First-principles data

[r2SCAN+rVV10] CdTe (cadmium telluride), substitutional scandium impurity at the cadmium site (Sc_{Cd}): Bader charge of the Sc atom (defect charge +1) = 1.70 e
[r2SCAN+rVV10] fivefold site of ScF3(100), top Sc atom (originally bonded to 5 F) carrying 1 OH (the surface has 1 F fewer), 1.62 nm^2 surface supercell (remark: includes a rearrangement of the surface): Bader charge of the Sc atom = 2.27 e, total Bader charge of the ligands = -0.69 e, outward displacement of the Sc atom = -0.02 Å, length of the Sc atom's shortest bond to the surface = 1.99 Å, number of the Sc atom's remaining bonds to the surface = 5